Crystal & Symmetry & Theory & Result \\
\hline
ordered Sc$_{0.75}$In$_{0.25}$N & I4/mmm, no. 139 & DFT-PBEsol & calculated widest DOS gap near the Fermi level E$_F$ 0.523 eV; calculated ε(lowest unoccupied) − ε(highest occupied) 0.523 eV \\
Al$_5$Ni$_2$Zr & C2/m, no. 12 & DFT-PBEsol & N(E) within ~0.4 eV of E$_F$ 0.302 states/eV per atom \\